DFT results

* AlB2 (P6/mmm), +2% uniaxial strain along [11-20]: WC DOS within ~0.2 eV of E_F 0.124 states/eV per atom
* AgCuBi (I4/mmm), +2.4% uniaxial strain along [100]: SCAN+rVV10 DOS within ~0.2 eV of E_F 0.428 states/eV per atom, E_strain 2.431 meV atom⁻¹, applied uniaxial stress (σ > 0 for tension) 1.649 GPa
* Y2IrNi3 (R-3m): r²SCAN+rVV10 DOS within ~0.2 eV of E_F 0.883 states/eV per atom
* B2 RhIn, +3% isotropic strain within the (001) plane: WC DOS within ~0.2 eV of E_F 0.538 states/eV per atom, mean magnitude of the group velocity on the Fermi surface 4.223 10⁵ m/s, half-trace of the in-plane stress tensor (compression negative) 4.840 GPa
* Mg1 Pd2 Pt1 (No. 123): r²SCAN DOS within ~0.2 eV of E_F 0.929 states/eV per atom, mean magnitude of the group velocity on the Fermi surface 3.880 10⁵ m/s, polycrystalline shear modulus in the Voigt-Reuss-Hill approximation 53.83 GPa, aggregate Young's modulus Y (VRH) 145.4 GPa, elastic stiffness c11 203.6 GPa, elastic stiffness c12 133.4 GPa
* Ag5 Au2 (No. 12), +2% biaxial (100) strain at constant perpendicular cell length: r²SCAN DOS within ~0.2 eV of E_F 0.267 states/eV per atom, E_strain 10.02 meV atom⁻¹, half-trace of the in-plane stress tensor (compression negative) 4.412 GPa
* In1 Sb1 Sn1 (No. 107): SCAN+rVV10 DOS within ~0.2 eV of E_F 0.508 states/eV per atom, mean magnitude of the group velocity on the Fermi surface 10.64 10⁵ m/s
* Fe2 Ga4 Ni1 Y1 (No. 166): r²SCAN DOS within ~0.2 eV of E_F 0.448 states/eV per atom, spin polarization ratio near the Fermi energy -10.51 %, polycrystalline shear modulus in the Voigt-Reuss-Hill approximation 41.36 GPa, aggregate Young's modulus Y (VRH) 109.6 GPa, elastic stiffness c11 198.2 GPa, elastic stiffness c12 89.98 GPa
* Pd5 Sb1 Sc1 (No. 123): r²SCAN DOS within ~0.2 eV of E_F 0.208 states/eV per atom
* Al4 Co1 Ru2 (No. 166): LAK DOS within ~0.2 eV of E_F 0.501 states/eV per atom
* beta-Sn: SG4 DOS within ~0.2 eV of E_F 0.458 states/eV per atom, mean magnitude of the group velocity on the Fermi surface 13.06 10⁵ m/s
* Ni5Si (P-62m): GGA-PBEsol DOS within ~0.2 eV of E_F 1.236 states/eV per atom
* Ag2 Ba3 P4 (No. 12): HSE (remark: doubtful) DOS within ~0.2 eV of E_F 0.303 states/eV per atom
* Mg5Y3 (I4/mmm), on the lattice of Mg5Sc3: HSE DOS within ~0.2 eV of E_F 0.562 states/eV per atom
* Fe1 Mg2 Pt3 (No. 123): WC DOS within ~0.2 eV of E_F 0.701 states/eV per atom, spin polarization ratio near the Fermi energy -55.29 %, maximum site-projected spin moment 3.169 Bohr magnetons
* Ti8Ir (I4/mmm): MS0 DOS within ~0.2 eV of E_F 1.684 states/eV per atom
* Ge4 Pd3 Sr2 Zn1 (No. 115), uniaxial strain ∥ [001]: +1%, transverse dimensions constant: BEEF-vdW DOS within ~0.2 eV of E_F 0.462 states/eV per atom
* Au2 Ba1 (No. 191), in the unit cell of BaGe₂: r²SCAN+SOC DOS within ~0.2 eV of E_F 0.479 states/eV per atom
* Pd4In3 (I4/mmm): r²SCAN DOS within ~0.2 eV of E_F 0.388 states/eV per atom
* Pd1 Te4 V1 (No. 8): BEEF-vdW DOS within ~0.2 eV of E_F 0.574 states/eV per atom, spin polarization ratio near the Fermi energy 30.75 %, maximum site-projected spin moment 1.164 Bohr magnetons
* TaGeW2Si2 (Amm2), at 20 GPa: WC DOS within ~0.2 eV of E_F 0.539 states/eV per atom
* S1 Zr1 (No. 129), +3% biaxial (110) strain at constant perpendicular cell length: HSE DOS within ~0.2 eV of E_F 0.501 states/eV per atom
* TaTi3C2Si2 (Pmm2), at 9 GPa: DFT-LDA (remark: doubtful: the average over energy may be far from the value at the Fermi level itself, and can even change the other way) DOS within ~0.2 eV of E_F 0.531 states/eV per atom
* FeV2InN (P4/mmm): GGA-PBEsol DOS within ~0.2 eV of E_F 0.897 states/eV per atom, spin polarization ratio near the Fermi energy -23.17 %, polycrystalline shear modulus in the Voigt-Reuss-Hill approximation 94.97 GPa, aggregate Young's modulus Y (VRH) 247.0 GPa, elastic stiffness c11 371.9 GPa, elastic stiffness c12 141.9 GPa
* Lu3 Pb7 (No. 65): r²SCAN DOS within ~0.2 eV of E_F 0.442 states/eV per atom, polycrystalline shear modulus in the Voigt-Reuss-Hill approximation 18.65 GPa, aggregate Young's modulus Y (VRH) 50.39 GPa, isotropic Poisson ratio (VRH) 0.351, v_L (polycrystal) 2.617 km/s, v_t (polycrystal) 1.254 km/s
* MnIr3Al2 (P4/mmm): N12 (remark: not the ground state) DOS within ~0.2 eV of E_F 0.406 states/eV per atom, spin polarization ratio near the Fermi energy 81.20 %, maximum site-projected spin moment 3.476 Bohr magnetons, magnetocrystalline anisotropy K per atom (K > 0 for an easy axis) -0.595 meV atom⁻¹, K_u -7.070 MJ/m³, orbital magnetic moment of the most magnetic element 0.067 Bohr magnetons
* Ir2VAl (Fm-3m), on the lattice of Mn2VAl: MVS DOS within ~0.2 eV of E_F 0.847 states/eV per atom, mean magnitude of the group velocity on the Fermi surface 2.021 10⁵ m/s, spin polarization ratio near the Fermi energy 95.98 %, maximum site-projected spin moment 1.367 Bohr magnetons
* MnP-type PdSi (Pnma): mTASK DOS within ~0.2 eV of E_F 0.210 states/eV per atom
* Ga2 Ni2 Sc1 Sr1 (No. 164): r²SCAN+rVV10 DOS within ~0.2 eV of E_F 0.799 states/eV per atom
* Ag7 Zn3 (No. 12), -3% biaxial (001) strain at constant perpendicular cell length: r²SCAN+D4 DOS within ~0.2 eV of E_F 0.224 states/eV per atom, E_strain 24.21 meV atom⁻¹, half-trace of the in-plane stress tensor (compression negative) -8.860 GPa
* Co1 Ni1 Ti6 (No. 187): GGA-PBEsol DOS within ~0.2 eV of E_F 1.408 states/eV per atom
* Ce1 Pt2 Zn3 (No. 191), -3% isotropic strain within the (0001) plane: r²SCAN DOS within ~0.2 eV of E_F 1.115 states/eV per atom, spin polarization ratio near the Fermi energy 52.79 %, maximum site-projected spin moment 0.491 Bohr magnetons